Computed values

[BLYP] K5AuO2Te [P4/mmm]: formation energy per atom = -1.24 eV per atom
[AM05] barium silicofluoride [Fm-3m]: formation energy per atom = -3.50 eV per atom; vs experimental value: BaSiF6 (R-3m): formation enthalpy -2894 kJ/mol (298 K)
[optB88-vdW] Pb5Te3SSe [Cm] (remark: doubtful: it includes the strain energy of another functional's geometry): formation energy per atom = -0.50 eV per atom
[r2SCAN+rVV10] HgGeS [P3m1]: formation energy per atom = -0.15 eV per atom
[PET-OMat-S (machine-learned potential)] ordered Cd0.75Mg0.25Se [R3m]: formation energy per atom = -0.78 eV per atom
[optB88-vdW] Na2LaBiSeS3 [Pm]: formation energy per atom = -1.49 eV per atom
[MS2] Y3ScO [Pm-3m] (remark: doubtful: it includes the strain energy of another functional's geometry): formation energy per atom = -1.14 eV per atom
[LDA] LiTiPtIn [F-43m]: formation energy per atom = -0.73 eV per atom
[r2SCAN+D3(BJ)] Rb2CsTcO4 [I-4]: formation energy per atom = -1.70 eV per atom
[HSE] Ni2Cu3 [P-3m1]: formation energy per atom = 0.36 eV per atom
[RPA@r2SCAN] AuPt2 [P-3m1]: formation energy per atom = 0.07 eV per atom
[MS0] half-Heusler LiCdSb: formation energy per atom = -0.41 eV per atom